Computed values

TiTa2Si6 (C222), -1% uniaxial strain along [010] | PET-MAD-S 1.6 (machine-learned potential) | cell volume per atom 14.0 A^3/atom